crystal	symmetry	system	method	theoretical band-gap energy [eV]
Zr$_{5}$AsPTe$_{4}$	R3m, no. 160	+2% biaxial strain in the (0001) plane, other dimensions held	optB88-vdW	0.00